Calculated properties

crystal & case & functional & remark & smallest pseudocubic lattice constant [angstrom] & second-longest pseudocubic lattice parameter [angstrom] & longest pseudocubic lattice parameter [angstrom] \\
\hline
antipolar orthorhombic (Pbca) HfO2 with V on 6.25% of the cation sites and N on 3.12% of the anion sites & stress-free, one quasi-random Hf30V2O62N2 cell & DFT-LDA & not checked against measurements & 4.929 & 4.988 & 5.161 \\
Nd-doped monoclinic ZrO₂ (P21/c) with Nd on 6.25% of cation sites and charge-compensating vacancies on 1.56% of O sites & in-plane cell vectors of the polar phase's (001) plane scaled by +2% biaxial strain, own orientation of lowest energy, one special quasi-random Zr₃₀Nd₂O₆₃ cell & DFT-LDA & not checked against measurements & 5.137 & 5.140 & 5.339 \\
t-Hf₀.₅Zr₀.₅O₂:Sc (P42/nmc) with 12.5% Sc on the cation sublattice and 3.12% charge-compensating V_O on the O sublattice & σ = 0, single SQS configuration, Hf₁₄Zr₁₄Sc₄O₆₂ & DFT-LDA & not checked against measurements & 5.010 & 5.013 & 5.059 \\
antipolar orthorhombic Pbca Hf₀.₅Zr₀.₅O₂ with a cerium cation fraction of 6.25% & in-plane cell vectors of the polar phase's (001) plane scaled by -2% biaxial strain, own orientation of lowest energy, one special quasi-random Hf₁₅Zr₁₅Ce₂O₆₄ cell & r2SCAN meta-GGA & not checked against measurements & 4.977 & 5.180 & 5.277 \\
tetragonal (P42/nmc) Hf0.5Zr0.5O2 with Lu on 6.25% of the cation sites and compensating vacancies on 1.56% of the O sites & clamped to the polar phase's (001) plane at 0% biaxial strain, in its own lowest orientation, one quasi-random Hf15Zr15Lu2O63 cell & DFT (PBEsol) & not checked against measurements; the tetragonal cell is distorted, and is tetragonal only on average & 5.045 & 5.081 & 5.248 \\
antipolar orthorhombic (Pbca) ZrO2 with La on 6.25% of the cation sites, Si on 3.12% of the cation sites and compensating vacancies on 1.56% of the O sites & stress-free, one quasi-random Zr29La2SiO63 cell & DFT (PBEsol) & not checked against measurements & 5.067 & 5.118 & 5.258 \\
HfO₂ in space group Pca2₁ (No. 29) & on a (101) polar-phase template at -1% epitaxial strain, each phase in its own minimum-energy orientation & r2SCAN meta-GGA & not checked against measurements & 4.980 & 5.056 & 5.244 \\
antipolar orthorhombic (Pbca) ZrO2 with Sr on 6.25% of the cation sites and compensating vacancies on 3.12% of the O sites, with the dopants filling adjacent cation planes in turn, normal to the polar phase's c axis & fully relaxed Zr₃₀Sr₂O₆₂ supercell & r2SCAN meta-GGA & not checked against measurements & 5.074 & 5.150 & 5.281 \\
t-HfO₂:Ba (P42/nmc) with 6.25% Ba on the cation sublattice and 3.12% charge-compensating V_O on the O sublattice & σ = 0, single SQS configuration, Hf₃₀Ba₂O₆₂ & HSE06 hybrid DFT & not checked against measurements; the tetragonal cell is distorted, and is tetragonal only on average & 5.110 & 5.135 & 5.203 \\
monoclinic (P21/c) ZrO2 with La on 12.5% of the cation sites and Ta on 12.5% of the cation sites & stress-free, one quasi-random Zr24La4Ta4O64 cell & HSE06 hybrid DFT & not checked against measurements & 5.206 & 5.236 & 5.408 \\
antipolar orthorhombic (Pbca) ZrO2 with Ge on 6.25% of the cation sites, with the dopants filling adjacent cation planes in turn, normal to the polar phase's c axis & stress-free, Zr30Ge2O64 cell & DFT (PBEsol) & not checked against measurements & 5.007 & 5.059 & 5.226 \\
t-HfO₂:Ca (P42/nmc) with 3.12% Ca on the cation sublattice and 1.56% charge-compensating V_O on the O sublattice & in-plane cell vectors of the polar phase's (111) plane scaled by -2% biaxial strain, own orientation of lowest energy, one special quasi-random Hf₃₁CaO₆₃ cell & r2SCAN meta-GGA & not checked against measurements; the tetragonal cell is distorted, and is tetragonal only on average & 5.113 & 5.116 & 5.266 \\
antipolar Pbca phase of ZrO₂ with Y substituted on 6.25% of the cation sites and 1.56% of the O sites vacant for charge compensation & in-plane cell vectors of the polar phase's (111) plane scaled by -2% biaxial strain, own orientation of lowest energy, one special quasi-random Zr₃₀Y₂O₆₃ cell & r2SCAN meta-GGA & not checked against measurements & 5.028 & 5.093 & 5.244 \\
tetragonal P42/nmc HfO₂ with Si substituting 6.25% of the cations & in-plane cell vectors of the polar phase's (111) plane scaled by -3% biaxial strain, own orientation of lowest energy, one special quasi-random Hf₃₀Si₂O₆₄ cell & r2SCAN meta-GGA & not checked against measurements; the tetragonal cell is distorted, and is tetragonal only on average & 5.040 & 5.098 & 5.240 \\
N-doped tetragonal (P42/nmc) ZrO₂ with N on 3.12% of anion sites and charge-compensating O vacancies on 1.56% of O sites & epitaxially constrained to the polar phase's 0% biaxially strained (111) plane, in its own most stable orientation, Zr₃₂O₆₁N₂ cell & DFT (PBEsol) & not checked against measurements & 5.079 & 5.082 & 5.168 \\
orthorhombic Pbca (antipolar) Hf₀.₅Zr₀.₅O₂ doped with Nb at a 12.5% cation-site fraction, charge balanced by cation vacancies at a 3.12% cation-site fraction & σ = 0, single SQS configuration, Zr₁₄Hf₁₃Nb₄O₆₄ & r2SCAN+rVV10 & not checked against measurements & 4.985 & 5.054 & 5.231 \\
non-polar orthorhombic (Pbcn) HfO2 with Al on 6.25% of the cation sites, Si on 3.12% of the cation sites and compensating vacancies on 1.56% of the O sites & stress-free, one quasi-random Hf29Al2SiO63 cell & DFT (PBEsol) & not checked against measurements & 4.892 & 5.128 & 5.582 \\
non-polar Pbcn phase of HfO₂ with 6.25% of the cations replaced by Ce & in-plane cell vectors of the polar phase's (001) plane scaled by -2% biaxial strain, own orientation of lowest energy, one special quasi-random Hf₃₀Ce₂O₆₄ cell & DFT-LDA & not checked against measurements & 4.906 & 5.096 & 5.640 \\
m-Hf₀.₅Zr₀.₅O₂ (space group P21/c) with substitutional V at 6.25% of cation sites and N at 3.12% of anion sites & σ = 0, single SQS configuration, Hf₁₅Zr₁₅V₂O₆₂N₂ & DFT (PBEsol) & not checked against measurements & 5.109 & 5.165 & 5.282 \\
P21/c-phase ZrO₂ with 6.25% of cation sites Gd, 3.12% of cation sites Ge and 1.56% of O sites vacant to compensate charge & σ = 0, single SQS configuration, Zr₂₉Gd₂GeO₆₃ & r2SCAN meta-GGA & not checked against measurements & 5.188 & 5.233 & 5.354 \\
polar orthorhombic (Pca21) ZrO₂ with Ca on 3.12% of the cation sites and compensating vacancies on 1.56% of the O sites & in-plane cell vectors of the polar phase's (111) plane scaled by +1% biaxial strain, own orientation of lowest energy, one special quasi-random Zr₃₁CaO₆₃ cell & DFT-LDA & not checked against measurements & 5.042 & 5.064 & 5.235 \\
(La, Nb)-codoped t-Hf₀.₅Zr₀.₅O₂ (P42/nmc) with dopants on 12.5% and 12.5% of cation sites, respectively & σ = 0, single SQS configuration, Hf₁₂Zr₁₂La₄Nb₄O₆₄ & DFT (PBEsol) & not checked against measurements & 5.138 & 5.147 & 5.213 \\
t-Hf₀.₂₅Zr₀.₇₅O₂:Gd (P42/nmc) with 12.5% Gd on the cation sublattice and 3.12% charge-compensating V_O on the O sublattice & σ = 0, single SQS configuration, Zr₂₁Hf₇Gd₄O₆₂ & DFT-LDA & not checked against measurements; the atoms moved further after the cell was relaxed, which leaves some stress & 5.078 & 5.081 & 5.096 \\
t-Hf₀.₅Zr₀.₅O₂:Sc (P42/nmc) with 6.25% Sc on the cation sublattice and 1.56% charge-compensating V_O on the O sublattice & in-plane cell vectors of the polar phase's (111) plane scaled by 0% biaxial strain, own orientation of lowest energy, one special quasi-random Hf₁₅Zr₁₅Sc₂O₆₃ cell & r2SCAN meta-GGA & not checked against measurements & 5.074 & 5.076 & 5.196 \\
monoclinic P21/c ZrO₂ with uncompensated V_O on 3.12% of the O sites & epitaxially constrained to the polar phase's +2% biaxially strained (111) plane, in its own most stable orientation, Zr₃₂O₆₂ cell & DFT-LDA & not checked against measurements & 4.911 & 5.063 & 5.298 \\
tetragonal (P42/nmc) Hf0.5Zr0.5O2 with Sr on 3.12% of the cation sites and compensating vacancies on 1.56% of the O sites & clamped to the polar phase's (111) plane at +1% biaxial strain, in its own lowest orientation, one quasi-random Zr16Hf15SrO63 cell & DFT (PBEsol) & not checked against measurements; the tetragonal cell is distorted, and is tetragonal only on average & 5.087 & 5.088 & 5.190 \\
Ba-doped monoclinic ZrO₂ (P21/c) with Ba on 3.12% of cation sites and charge-compensating vacancies on 1.56% of O sites & σ = 0, single SQS configuration, Zr₃₁BaO₆₃ & DFT-LDA & not checked against measurements & 5.083 & 5.208 & 5.244 \\
polar orthorhombic (Pca21) ZrO₂ with Gd on 6.25% of the cation sites and compensating vacancies on 1.56% of the O sites & in-plane cell vectors of the polar phase's (001) plane scaled by -2% biaxial strain, own orientation of lowest energy, one special quasi-random Zr₃₀Gd₂O₆₃ cell & DFT (PBEsol) & not checked against measurements & 4.975 & 5.157 & 5.292 \\
tetragonal P42/nmc ZrO₂ with Ti substituting 12.5% of the cations & in-plane cell vectors of the polar phase's (111) plane scaled by +2% biaxial strain, own orientation of lowest energy, one special quasi-random Zr₂₈Ti₄O₆₄ cell & r2SCAN+rVV10 & not checked against measurements; the tetragonal cell is distorted, and is tetragonal only on average & 5.064 & 5.085 & 5.283 \\
In-doped monoclinic ZrO₂ (P21/c) with In on 6.25% of cation sites and charge-compensating vacancies on 1.56% of O sites & in-plane cell vectors of the polar phase's (001) plane scaled by +2% biaxial strain, own orientation of lowest energy, one special quasi-random Zr₃₀In₂O₆₃ cell & r2SCAN+rVV10 & not checked against measurements & 5.159 & 5.170 & 5.375 \\
t-Hf₀.₅Zr₀.₅O₂:Bi (P42/nmc) with 12.5% Bi on the cation sublattice and 3.12% charge-compensating V_O on the O sublattice & σ = 0, single SQS configuration, Hf₁₄Zr₁₄Bi₄O₆₂ & HSE06 hybrid DFT & not checked against measurements; the tetragonal cell is distorted, and is tetragonal only on average & 5.120 & 5.134 & 5.231 \\
antipolar orthorhombic (Pbca) ZrO2 with Si on 6.25% of the cation sites & clamped to the polar phase's (111) plane at +2% biaxial strain, in its own lowest orientation, one quasi-random Zr30Si2O64 cell & DFT-LDA & not checked against measurements & 5.037 & 5.058 & 5.219 \\